DFT results

[r²SCAN+rVV10] w-AlN with 6.25% Zr and 2.08% compensating vacancies on the cation sublattice, (0001) film at -1% biaxial strain, one quasi-random Al44Zr3N48 cell: mean Born effective charge of Al (perpendicular to c) = 2.56 e, mean Born effective charge of Al (along c) = 2.72 e, mean Born effective charge of Zr (perpendicular to c) = 3.74 e, mean Born effective charge of Zr (along c) = 4.21 e, mean Born effective charge of N (perpendicular to c) = -2.58 e, mean Born effective charge of N (along c) = -2.75 e
[r²SCAN+rVV10] Hf0.5Zr0.5O2 with the monoclinic P21/c structure, Al acceptors on 12.5% of the cation sublattice, O-site vacancies (3.12%) providing charge compensation, clamped to the polar phase's (111) plane at -2% biaxial strain, in its own lowest orientation, one quasi-random Hf14Zr14Al4O62 cell (remark: the monoclinic phase is strongly distorted): mean Born effective charge of Al = 3.24 e, mean Born effective charge of Hf = 5.07 e, mean Born effective charge of Zr = 5.15 e, mean Born effective charge of O = -2.52 e
[r²SCAN+rVV10] wurtzite AlN with Be on 25% of the cation sites and Si on 25% of the cation sites, stress-free, one quasi-random Al24Be12Si12N48 cell: mean Born effective charge of Al (perpendicular to c) = 2.58 e, mean Born effective charge of Al (along c) = 2.74 e, mean Born effective charge of Be (perpendicular to c) = 1.79 e, mean Born effective charge of Be (along c) = 1.85 e, mean Born effective charge of Si (perpendicular to c) = 3.08 e, mean Born effective charge of Si (along c) = 3.24 e
[r²SCAN+rVV10] boron-doped wurtzite Al0.67Sc0.33N (12.5% of cation sites), stress-free, one quasi-random Al26Sc16B6N48 cell: mean Born effective charge of Al (perpendicular to c) = 2.64 e, mean Born effective charge of Al (along c) = 2.77 e, mean Born effective charge of Sc (perpendicular to c) = 3.17 e, mean Born effective charge of Sc (along c) = 3.38 e, mean Born effective charge of B (perpendicular to c) = 2.46 e, mean Born effective charge of B (along c) = 2.14 e
[r²SCAN+rVV10] wurtzite AlN with Sc on 33.3% of the cation sites, with the dopants filling whole columns along c, stress-free, Al32Sc16N48 cell: mean Born effective charge of Al (perpendicular to c) = 2.65 e, mean Born effective charge of Al (along c) = 2.67 e, mean Born effective charge of Sc (perpendicular to c) = 3.02 e, mean Born effective charge of Sc (along c) = 3.29 e, mean Born effective charge of N (perpendicular to c) = -2.77 e, mean Born effective charge of N (along c) = -2.88 e
[r²SCAN+rVV10] wurtzite-structure AlN containing 8.33 at.% beryllium and 8.33 at.% zirconium relative to total cations, stress-free, one quasi-random Al40Be4Zr4N48 cell: mean Born effective charge of Al (perpendicular to c) = 2.57 e, mean Born effective charge of Al (along c) = 2.75 e, mean Born effective charge of Be (perpendicular to c) = 1.83 e, mean Born effective charge of Be (along c) = 1.94 e, mean Born effective charge of Zr (perpendicular to c) = 3.84 e, mean Born effective charge of Zr (along c) = 4.31 e
[r²SCAN+rVV10] yttrium-doped wurtzite Al0.83Sc0.17N (4.17% of cation sites), stress-free, one quasi-random Al38Sc8Y2N48 cell: mean Born effective charge of Al (perpendicular to c) = 2.59 e, mean Born effective charge of Al (along c) = 2.71 e, mean Born effective charge of Y (perpendicular to c) = 3.18 e, mean Born effective charge of Y (along c) = 3.35 e, mean Born effective charge of Sc (perpendicular to c) = 3.01 e, mean Born effective charge of Sc (along c) = 3.23 e
[r²SCAN+rVV10] tetragonal (P42/nmc) HfO2 with Al on 12.5% of the cation sites and F on 6.25% of the anion sites, stress-free, one quasi-random Hf28Al4O60F4 cell (remark: the tetragonal cell is distorted, and is tetragonal only on average; the cell is held, and may deform if free): mean Born effective charge of Al = 3.30 e, mean Born effective charge of Hf = 5.11 e, mean Born effective charge of O = -2.51 e, mean Born effective charge of F = -1.47 e
[r²SCAN+rVV10] erbium-doped wurtzite AlN (33.3% of cation sites), stress-free, one quasi-random Al32Er16N48 cell: mean Born effective charge of Al (perpendicular to c) = 2.63 e, mean Born effective charge of Al (along c) = 2.73 e, mean Born effective charge of Er (perpendicular to c) = 3.01 e, mean Born effective charge of Er (along c) = 3.25 e, mean Born effective charge of N (perpendicular to c) = -2.75 e, mean Born effective charge of N (along c) = -2.91 e
[r²SCAN+rVV10] polar orthorhombic (Pca2_1) ZrO2, Al on 3.12% of cation sites, Ga on 3.12% of cation sites, compensating O vacancies on 1.56% of O sites, stress-free, one quasi-random Zr30AlGaO63 cell: mean Born effective charge of Al = 3.32 e, mean Born effective charge of Zr = 5.33 e, mean Born effective charge of Ga = 3.59 e, mean Born effective charge of O = -2.65 e
[r²SCAN+rVV10] scandium-doped wurtzite AlN (25% of cation sites), (0001) film at 0% biaxial strain, one quasi-random Al36Sc12N48 cell: mean Born effective charge of Al (perpendicular to c) = 2.61 e, mean Born effective charge of Al (along c) = 2.73 e, mean Born effective charge of Sc (perpendicular to c) = 2.98 e, mean Born effective charge of Sc (along c) = 3.24 e, mean Born effective charge of N (perpendicular to c) = -2.70 e, mean Born effective charge of N (along c) = -2.86 e
[r²SCAN+rVV10] wurtzite AlN with Ga on 16.7% of the cation sites and La on 16.7% of the cation sites, stress-free, one quasi-random Al32Ga8La8N48 cell: mean Born effective charge of Al (perpendicular to c) = 2.62 e, mean Born effective charge of Al (along c) = 2.73 e, mean Born effective charge of Ga (perpendicular to c) = 2.63 e, mean Born effective charge of Ga (along c) = 2.75 e, mean Born effective charge of La (perpendicular to c) = 3.87 e, mean Born effective charge of La (along c) = 3.89 e
[r²SCAN+rVV10] polar orthorhombic (Pca2_1) HfO2, Al on 6.25% of cation sites, Sc on 6.25% of cation sites, compensating O vacancies on 3.12% of O sites, stress-free, one quasi-random Hf28Al2Sc2O62 cell: mean Born effective charge of Al = 3.25 e, mean Born effective charge of Hf = 5.13 e, mean Born effective charge of Sc = 3.97 e, mean Born effective charge of O = -2.55 e
[r²SCAN+rVV10] aluminum-doped tetragonal HfO2 (space group P42/nmc) with Al on 6.25% of its cation sites and compensating vacancies on 1.56% of its O sites, clamped to the polar phase's (111) plane at -3% biaxial strain, in its own lowest orientation, one quasi-random Hf30Al2O63 cell (remark: the tetragonal cell is distorted, and is tetragonal only on average): mean Born effective charge of Al = 3.14 e, mean Born effective charge of Hf = 5.09 e, mean Born effective charge of O = -2.52 e
[r²SCAN+rVV10] wurtzite-structure AlN containing 16.7 at.% magnesium and 16.7 at.% silicon relative to total cations, (0001) film at +2% biaxial strain, one quasi-random Al32Mg8Si8N48 cell: mean Born effective charge of Al (perpendicular to c) = 2.56 e, mean Born effective charge of Al (along c) = 2.73 e, mean Born effective charge of Mg (perpendicular to c) = 1.83 e, mean Born effective charge of Mg (along c) = 2.00 e, mean Born effective charge of Si (perpendicular to c) = 3.10 e, mean Born effective charge of Si (along c) = 3.16 e
[r²SCAN+rVV10] tetragonal (P42/nmc) ZrO2 co-doped with Al on 6.25% and Ga on 6.25% of the cation sites, with compensating vacancies on 3.12% of the O sites, stress-free, one quasi-random Zr28Al2Ga2O62 cell (remark: the tetragonal cell is distorted, and is tetragonal only on average): mean Born effective charge of Al = 3.21 e, mean Born effective charge of Zr = 5.29 e, mean Born effective charge of Ga = 3.36 e, mean Born effective charge of O = -2.60 e
[r²SCAN+rVV10] wurtzite-structure AlN containing 16.7 at.% magnesium and 16.7 at.% hafnium relative to total cations, (0001) film at +1% biaxial strain, one quasi-random Al32Mg8Hf8N48 cell: mean Born effective charge of Al (perpendicular to c) = 2.61 e, mean Born effective charge of Al (along c) = 2.76 e, mean Born effective charge of Mg (perpendicular to c) = 1.84 e, mean Born effective charge of Mg (along c) = 2.04 e, mean Born effective charge of Hf (perpendicular to c) = 3.54 e, mean Born effective charge of Hf (along c) = 4.09 e
[r²SCAN+rVV10] boron-doped wurtzite AlN (4.17% of cation sites), stress-free, one quasi-random Al46B2N48 cell: mean Born effective charge of Al (perpendicular to c) = 2.53 e, mean Born effective charge of Al (along c) = 2.69 e, mean Born effective charge of B (perpendicular to c) = 2.39 e, mean Born effective charge of B (along c) = 2.33 e, mean Born effective charge of N (perpendicular to c) = -2.52 e, mean Born effective charge of N (along c) = -2.68 e
[r²SCAN+rVV10] lanthanum-doped wurtzite AlN (33.3% of cation sites), (0001) film at +2% biaxial strain, one quasi-random Al32La16N48 cell: mean Born effective charge of Al (perpendicular to c) = 2.65 e, mean Born effective charge of Al (along c) = 2.73 e, mean Born effective charge of La (perpendicular to c) = 3.82 e, mean Born effective charge of La (along c) = 3.94 e, mean Born effective charge of N (perpendicular to c) = -3.04 e, mean Born effective charge of N (along c) = -3.14 e
[r²SCAN+rVV10] wurtzite-structure AlN containing 4.17 at.% zinc and 4.17 at.% titanium relative to total cations, stress-free, one quasi-random Al44Zn2Ti2N48 cell: mean Born effective charge of Al (perpendicular to c) = 2.57 e, mean Born effective charge of Al (along c) = 2.72 e, mean Born effective charge of Zn (perpendicular to c) = 1.75 e, mean Born effective charge of Zn (along c) = 1.90 e, mean Born effective charge of Ti (perpendicular to c) = 3.16 e, mean Born effective charge of Ti (along c) = 3.79 e
[r²SCAN+rVV10] gadolinium-doped wurtzite Al0.67Sc0.33N (2.08% of cation sites), stress-free, one quasi-random Al31Sc16GdN48 cell: mean Born effective charge of Al (perpendicular to c) = 2.64 e, mean Born effective charge of Al (along c) = 2.76 e, mean Born effective charge of Sc (perpendicular to c) = 3.01 e, mean Born effective charge of Sc (along c) = 3.26 e, mean Born effective charge of Gd (perpendicular to c) = 3.14 e, mean Born effective charge of Gd (along c) = 3.10 e
[r²SCAN+rVV10] wurtzite AlN with Sc on 16.7% of the cation sites, (0001) film at +3% biaxial strain, one quasi-random Al40Sc8N48 cell: mean Born effective charge of Al (perpendicular to c) = 2.59 e, mean Born effective charge of Al (along c) = 2.79 e, mean Born effective charge of Sc (perpendicular to c) = 2.93 e, mean Born effective charge of Sc (along c) = 3.35 e, mean Born effective charge of N (perpendicular to c) = -2.65 e, mean Born effective charge of N (along c) = -2.88 e
[r²SCAN+rVV10] wurtzite-structure AlN containing 8.33 at.% zinc and 8.33 at.% titanium relative to total cations, stress-free, one quasi-random Al40Zn4Ti4N48 cell: mean Born effective charge of Al (perpendicular to c) = 2.60 e, mean Born effective charge of Al (along c) = 2.75 e, mean Born effective charge of Zn (perpendicular to c) = 1.77 e, mean Born effective charge of Zn (along c) = 2.06 e, mean Born effective charge of Ti (perpendicular to c) = 3.39 e, mean Born effective charge of Ti (along c) = 4.08 e
[r²SCAN+rVV10] wurtzite AlN with Zn on 16.7% of the cation sites and Si on 16.7% of the cation sites, (0001) film at -2% biaxial strain, one quasi-random Al32Zn8Si8N48 cell: mean Born effective charge of Al (perpendicular to c) = 2.58 e, mean Born effective charge of Al (along c) = 2.72 e, mean Born effective charge of Zn (perpendicular to c) = 1.73 e, mean Born effective charge of Zn (along c) = 1.89 e, mean Born effective charge of Si (perpendicular to c) = 3.13 e, mean Born effective charge of Si (along c) = 3.23 e